Calculated properties

compound, space group, case, method, specific surface energy [J/m2]
hafnium titanium nitride HfTi2N3, I4/mmm, "(110) face, 6.5 Å film", PBEsol, 1.54